Simulation summary

We ran DFT-PBEsol on the (112̄0) face of HgPbSTe in R3m (d_slab = 4.8 Å) and found that its ionisation energy is 5.20 eV.
When intermetallic KNa₃Ga₆ in I4mm is calculated with PET-MAD-S 1.6 (machine-learned potential), the θD from elastic constants is 233.1 K.
We ran DFT-r2SCAN on B2 RuSc in Pm3̄m and found that its density of electronic states g(E) within roughly 0.2 eV on either side of the Fermi level is 0.781 states/eV per atom and its Fermi-surface average of vF is 5.975 10⁵ m/s.
When a neutral arsenic antisite on the gallium site (AsGa) in As₂BGa in R3m (28-atom simulation cell) is calculated with PBE+D3(BJ), the computed largest energy gap near the Fermi level is 0.204 eV and the computed energy gap between occupied and unoccupied states is 0.069 eV.
We ran PBE+D3(BJ) on a sheet of HfZrP2Cl2 in Pm (1 layer) and found that its cleaving energy is 0.36 J m-2.
When intermetallic Ta₃W₄Mo in Pmm2 is calculated with DFT-r2SCAN, the density of electronic states g(E) within roughly 0.4 eV on either side of the Fermi level is 0.720 states/eV per atom.
When the (0001) face of intermetallic WRh₃ in P6₃/mmc (d_slab = 8.8 Å) is calculated with DFT-PBEsol, the density of electronic states g(E) within roughly 0.2 eV on either side of the Fermi level is 1.178 states/eV per atom.
When an aluminum atom occupying a silicon lattice site (AlSi) in Ge₃N₈Si₃ in R3 (site fraction 1/6) is calculated with DFT-PBE, the unit-cell parameter a is 9.479 angstrom, the c is 5.823 angstrom, the average nearest-neighbor distance at the 4-coordinate dopant site is 1.890 angstrom and the relative change in volume per atom is 1.549 %.